{"formula": "Mo6C2AsP", "sg": "Amm2", "xc": "LDA", "remark": "doubtful: it includes the strain energy of another functional's geometry", "energy of mixing from Mo3CAs and Mo3CP in the Cmcm structure [meV/atom]": 6.602}